## amorphous InGaZnO4 of low density (5.24 g/cm³), In atom (with a share of the trapped electrons; neighbours O at 2.16, 2.21, 2.29 and 2.62 Å; nearest metal Zn at 3.09 Å; 3.19 Å from the defect) at an O vacancy holding one H (charge -1; as H on metal; the missing O was bonded to 1 In, 1 Ga and 1 Zn; nearest metals Ga at 1.7 Å, Zn at 1.9 Å, Zn at 2.9 Å, In at 3.2 Å and In at 3.6 Å)
r2SCAN ΔSCF results
remark: not checked against measurements; a learned potential made the glass; it may ionize in a larger cell; metals trap two of the electrons, and in HSE06 such forms are almost never as stable as charge +1; without the cell's charged background, about 0.2 eV higher per unit of positive charge
core-level In 3d binding-energy shift (relative to its element's mean in the defect-free film): -1.25 eV